Simulation summary

Task: estimate the r2SCAN+rVV10 result for the reaction Si-CH3 + HF → Si-F + CH4 of one molecule with one Si-CH3 bond in amorphous hydrogenated silicon carbonitride (a-SiCN:H) containing 39 at.% hydrogen (Si36N22C28H54 model) (for cleavage of one typical 1.87 Å bond between the attacked Si center with 1 H and 3 C ligands and a leaving C connected to 3 H and 1 Si at 105, 113 and 114 degrees to that bond) (remark: this method missed its lab check on reaction energies; the glass is a bond-switching model).
Answer: reaction energy (relative to the gas-phase molecule and pristine glass, by-product in the gas phase, negative if exothermic) -1.66 eV